Simulation summary

Within r2SCAN+D3(BJ), a sheet of InGa3Se4 (space group P21/m) (1 layer) is found to have a ΔH$_f$ of -0.61 eV/atom.
Ta$_5$Sb$_2$As$_2$ (space group C2/m) was studied in PET-OMAD-S (machine-learned potential), where its ΔH$_f$ equals -0.40 eV/atom.
Within PET-OMAD-S (machine-learned potential), Au$_2$CuSn$_3$ (space group R$\bar{3}$c) is found to have a ΔH$_f$ of -0.15 eV/atom.
chalcopyrite CdGeP2 (space group I-42d) was studied in vdW-DF-cx, where its ΔH$_f$ equals -0.05 eV/atom. Experimentally, it has a formation enthalpy of -97.2 kJ/mol.
ordered Sn$_{0.375}$Si$_{0.125}$Ge$_{0.5}$ (space group P$\bar{4}$3m) was studied in r2SCAN, where its ΔH$_f$ equals 0.06 eV/atom.
HfTiMo$_2$Si$_4$ (space group C2/m) was studied in PBEsol, where its ΔH$_f$ equals -0.45 eV/atom.
Sc$_2$SnGeSb$_2$Te$_8$ (space group C222) was studied in PET-OMat-S (machine-learned potential), where its ΔH$_f$ equals -0.43 eV/atom.
Within PBEsol, CrTaO4 (space group I41md) is found to have a ΔH$_f$ of -2.52 eV/atom.
Within PBE, Fe$_3$Ir$_4$In (space group Pmmm) (remark: doubtful: it includes the strain energy of another functional's geometry) is found to have a ΔH$_f$ of 0.10 eV/atom.
Tl$_3$SbS$_4$ (space group I$\bar{4}$3m) was studied in AM05, where its ΔH$_f$ equals -0.21 eV/atom.
Cs$_2$CdHgBr$_6$ (space group Fm$\bar{3}$m) was studied in PET-OMat-S (machine-learned potential), where its ΔH$_f$ equals -1.25 eV/atom.
Within PBEsol, Ti$_3$Nb (space group I4/mmm) is found to have a ΔH$_f$ of 0.08 eV/atom.
CuSn$_4$ (space group Ccce) was studied in PBEsol, where its ΔH$_f$ equals -0.02 eV/atom.
Within rSCAN, HfO2 (space group P42/nmc) (remark: doubtful: it includes the strain energy of another functional's geometry) is found to have a ΔH$_f$ of -3.90 eV/atom. As measured, HfO2 (phase not stated) has a formation enthalpy of -1113.7 kJ/mol.
Sn$_2$GeC$_3$N$_8$ (space group Pm) was studied in PET-OMat-S+D3(BJ) (machine-learned potential), where its ΔH$_f$ equals 0.58 eV/atom.
Within SevenNet-l3i5 (machine-learned potential), ordered Mg$_{0.5}$Zn$_{0.5}$O (space group P4/mmm) is found to have a ΔH$_f$ of -2.00 eV/atom.